First-principles data

1. monoclinic gallium oxide, strontium substituting for gallium, charge +1, spin 1, on the Ga site with 6 O at a mean 2.00 Å, about Cs symmetry: PBEsol on HSE06 geometries (remark: a lower, rearranged state exists) sum of Ga atomic spin populations -0.02 electrons, sum of O atomic spin populations 2.00 electrons, sum of Sr atomic spin populations 0.02 electrons